Simulation summary

| Compound | Symmetry | System | Theory | Theoretical E$_g$^dir [eV] |
|---|---|---|---|---|
| indium gallium aluminum phosphide InGaAl2P4 | P-4m2 | - | SCAN | 1.960 |
| In$_4$AlPAs$_4$ | #44 | under an applied pressure of 3 GPa | GW (G₀W₀@PBE) | 1.070 |
| ScCuSe2 | C2/m | - | DFT-r2SCAN | 0.981 |
| K$_4$Ta$_3$NbO$_{12}$ | #229 | - | DFT-r2SCAN | 2.454 |